Computed values

With rMS-RPBEl, we obtain for Nb$_3$Al$_4$ (Immm, No. 71) a calculated band gap of 0.00 eV.